{"compound": "Al₂CNOSc", "space_group": "R3̄m", "method": "rev-vdW-DF2", "net magnetization [μB/atom]": 0.00}
{"compound": "P₂Se₆Sn", "space_group": "R3", "method": "optB86b-vdW", "volume per atom [Å^3/atom]": 25.7}
{"compound": "CoFe", "space_group": "R3̄m", "system": "(022̄1)-oriented surface", "method": "DFT (r2SCAN)", "surface formation energy [J m-2]": 2.42}
{"compound": "orthorhombic GeMgN₂", "space_group": "Pna2₁", "system": "temperature: 300, mass of: Mg, mass: 72.6", "method": "Boltzmann equation in r²SCAN, with Mg's mass set to 72.6", "relative coherence contribution to the lattice thermal conductivity at 300 K (BTE, r2SCAN, one element's mass changed) [%]": 0.41, "four-phonon scattering fraction for heat-carrying modes at 300 K from the Boltzmann transport equation with r2SCAN and an altered atomic mass for one element [%]": 2.6, "Λ50 at 300 K (phonon BTE, r2SCAN, mass of one element changed) [nm]": 326.4, "BTE-calculated LTC along the a axis at 300 K using r2SCAN with one element assigned a different mass [W/(m K)]": 50.02, "b-axis lattice thermal conductivity at 300 K (BTE, r2SCAN) with the atomic mass of one element changed [W/(m K)]": 51.57, "κph ∥ c (300 K, phonon BTE, DFT-r2SCAN, modified mass for one element) [W/(m K)]": 53.15}
{"compound": "NbO₆Ti₂", "space_group": "P4₂/mnm", "method": "r²SCAN, from the optical spectrum", "Drude plasma frequency [eV]": 2.72}
{"compound": "O₇Sc₂Ti₂", "space_group": "Fd3̄m", "method": "DD-RSH-CAM", "computed minimum direct energy gap less the fundamental gap with the dielectric-dependent range-separated hybrid DD-RSH-CAM [eV]": 0.07}
{"compound": "BaCuSi", "space_group": "P2₁3", "method": "rev-vdW-DF2", "density [g/cm^3]": 5.29, "E_hull (compound itself excluded from the hull) [meV per atom]": 1, "density of states at the Fermi energy [per eV per atom]": 0.48}
{"compound": "Rh₃Si₂Sr", "space_group": "Imma", "method": "DFT (r2SCAN)", "G [GPa]": 86, "Young's modulus (Y) [GPa]": 218}
{"compound": "Sc₂SiTe", "space_group": "I4₁/amd", "system": "temperature: 300, grain: 20", "method": "hybrid DFT (HSE06)", "HSE06-BTE ratio of four-phonon to total scattering for heat-conducting modes at T = 300 K [%]": 8.3, "MFP below which phonons contribute 50% of κ_lat at 300 K (HSE06, BTE) [nm]": 40.3}
{"compound": "MgSb2O6", "space_group": "P42/mnm", "system": "gap: HSE06, wavelength: 589, thickness: 500", "method": "DFT (r2SCAN)", "computed EP at the smallest direct gap [eV]": 0.00}
{"compound": "ordered BeSe₀.₇₅S₀.₂₅", "space_group": "P4̄m2", "method": "Boltzmann equation in r²SCAN+rVV10", "Wigner coherence term as a fraction of the total lattice thermal conductivity at 300 K (r2SCAN, Boltzmann transport) [%]": 0.17, "κL,max/κL,min at 300 K (r2SCAN, BTE)": 1.50, "κ_lat along the lowest-conductivity axis (T = 300 K, BTE, r²SCAN) [W/(m K)]": 50.72, "r2SCAN Boltzmann-equation mean phonon linewidth relative to frequency at 300 K [%]": 0.24, "orientation-averaged phonon thermal conductivity at 300 K from r²SCAN Boltzmann transport calculations [W/(m K)]": 67.54, "orientationally averaged lattice contribution to the thermal conductivity for a crystallite size of 20 nm at 300 K (vdW-corrected r2SCAN) [W/(m K)]": 9.48}
{"compound": "Pd₅SZn", "space_group": "P4/mmm", "method": "linear response in r²SCAN", "λe-ph": 0.31}
{"compound": "Ba₃InZn", "space_group": "Pmc2₁", "method": "DFT (r2SCAN)", "enthalpy of formation [eV atom⁻¹]": -0.28}
{"compound": "MgAg5", "space_group": "Cmmm", "method": "DFT (r2SCAN)", "density [g/cm^3]": 8.98, "E_hull (compound itself excluded from the hull) [meV per atom]": 1, "energy of cohesion [eV atom⁻¹]": 2.76, "density of states at the Fermi energy [per eV per atom]": 0.27}
{"compound": "GeRhS", "space_group": "P2₁/c", "system": "(010)-oriented surface", "method": "DFT (r2SCAN)", "surface formation energy [J m-2]": 1.21}
{"compound": "N₆Zr₅", "space_group": "C2/m", "system": "(131)-oriented surface", "method": "DFT (r2SCAN)", "surface formation energy [J m-2]": 1.30}
{"compound": "HfO₃Sn", "space_group": "R3̄", "system": "(0001)-oriented surface", "method": "r²SCAN+rVV10", "surface formation energy [J m-2]": 0.13}
{"compound": "CaSmAlO4", "space_group": "I4mm", "method": "Boltzmann equation in r²SCAN", "Wigner coherence term as a fraction of the total lattice thermal conductivity at 300 K (r2SCAN, Boltzmann transport) [%]": 8.75, "κL,max/κL,min at 300 K (r2SCAN, BTE)": 1.24, "lattice thermal conductivity along the least conductive direction at 300 K (r2SCAN) [W/(m K)]": 5.93, "r2SCAN Boltzmann-equation mean phonon linewidth relative to frequency at 300 K [%]": 3.47, "orientation-averaged phonon thermal conductivity at 300 K from r²SCAN Boltzmann transport calculations [W/(m K)]": 6.90}
{"compound": "Ba₅In₄S₇Te₄", "space_group": "Imm2", "method": "r²SCAN+rVV10", "density [g/cm^3]": 4.94, "E_hull (compound itself excluded from the hull) [meV per atom]": 1, "energy of cohesion [eV atom⁻¹]": 4.23}
{"compound": "GaHgSbTe", "space_group": "R3m", "method": "r²SCAN+rVV10", "κ-weighted median phonon MFP (r2SCAN, BTE, 300 K) [nm]": 13.7, "four-phonon contribution to the total scattering rate of heat-carrying phonons at 300 K (BTE, r2SCAN) [%]": 30.8}
{"compound": "Ge₆Mn₆Zr", "space_group": "P6/mmm", "method": "DFT (r2SCAN)", "enthalpy of formation [eV atom⁻¹]": -0.28}
{"compound": "O₆TeTm₂", "space_group": "P4₂/mnm", "system": "(100)-oriented surface", "method": "DFT (r2SCAN)", "surface formation energy [J m-2]": 1.41}
{"compound": "Cu₄HgNd", "space_group": "F4̄3m", "method": "DFT-PBEsol", "density [g/cm^3]": 10.66, "E_hull (compound itself excluded from the hull) [meV per atom]": -8, "density of states at the Fermi energy [per eV per atom]": 0.49}
{"compound": "RbRhBi3", "space_group": "I4mm", "method": "r²SCAN+rVV10", "density [g/cm^3]": 9.22, "E_hull (compound itself excluded from the hull) [meV per atom]": 77, "energy of cohesion [eV atom⁻¹]": 3.11, "density of states at the Fermi energy [per eV per atom]": 0.31}
{"compound": "AgGd₂KS₄", "space_group": "Cmcm", "method": "DFT (r2SCAN)", "maximum local magnetic moment [Bohr magnetons]": 6.96, "μ0M [T]": 0.00, "lowest energy among non-FM spin configurations, referenced to FM [meV per magnetic atom]": -3}
{"compound": "RuSc₃Si₃", "space_group": "Pnma", "system": "(102)-oriented surface", "method": "DFT (r2SCAN)", "surface formation energy [J m-2]": 1.69}
{"compound": "Cu2In2TeS3", "space_group": "C2", "system": "temperature: 300, mass of: Te, mass: 79.0", "method": "Boltzmann equation in r²SCAN, with Te's mass set to 79", "r2SCAN Boltzmann-transport lattice thermal conductivity κ_lat at 300 K, averaged over x, y and z, with the mass of one element artificially changed [W/(m K)]": 6.89, "r2SCAN Boltzmann-transport lattice thermal conductivity κl along the best-conducting direction at 300 K after mass substitution on one element [W/(m K)]": 7.20, "minimum over directions of the lattice thermal conductivity κl at 300 K from r2SCAN Boltzmann transport with mass substitution on one element [W/(m K)]": 6.55, "κ_lat anisotropy ratio (max/min) at 300 K from the r2SCAN phonon BTE with mass substitution on a single element": 1.10, "direction-averaged κL at 300 K without isotope scattering (r2SCAN phonon BTE, modified atomic mass for one element) [W/(m K)]": 6.92, "mean relative phonon linewidth at 300 K (BTE, r2SCAN, one element's mass changed) [%]": 2.85}
{"compound": "ordered Mg₀.₇₅Cd₀.₂₅Se", "space_group": "P4̄3m", "method": "Meep, on r²SCAN+rVV10 with the gap of HSE06", "flat-lens zone efficiency η under 532 nm illumination [%]": 45.7}
{"compound": "Ni3PtAl4", "space_group": "P4/mmm", "system": "wavelength: 633, thickness: 10", "method": "DFT (r2SCAN)", "yellowness (b*)": -13, "C* (CIE L*C*h)": 13, "solar absorptivity of a planar surface [%]": 37, "daylight transmittance at a film thickness of 10 nm [%]": 41, "spectral bandwidth of optical hyperbolicity [eV]": 0.00, "polarization contrast in reflectance at 633 nm [points]": 5}
{"compound": "Sc3AlSi2", "space_group": "Immm", "system": "(112) surface", "method": "DFT (r2SCAN)", "work function [eV]": 3.90}
{"compound": "MgAl", "space_group": "P4/mmm", "method": "linear response in r²SCAN", "λe-ph": 0.42}
{"compound": "BaLa₂O₅Pt", "space_group": "P4/mbm", "method": "DFT (r2SCAN)", "lattice thermal conductivity κa at 300 K from r2SCAN BTE calculations [W/(m K)]": 2.46, "BTE-calculated b-direction phonon thermal conductivity κph at 300 K in r2SCAN [W/(m K)]": 2.46, "κph ∥ c (300 K, BTE, r2SCAN) [W/(m K)]": 2.76, "κ-weighted median phonon MFP (r2SCAN, BTE, 300 K) [nm]": 7.1, "lattice contribution to the thermal conductivity at 300 K (directional average, single isotope per element, r2SCAN + BTE) [W/(m K)]": 2.57, "four-phonon contribution to the total scattering rate of heat-carrying phonons at 300 K (BTE, r2SCAN) [%]": 12.0}